First-principles data

* intermetallic Mn₂Al₉ [Cmcm]: r²SCAN maximum local moment m_max 3.22 μ_B, volume magnetization μ0M 0.00 T, absolute value of the spin polarization at EF 0.00 %, magnetic energy difference ΔE = E_other − EFM (lowest-energy other order) -86 meV per magnetic atom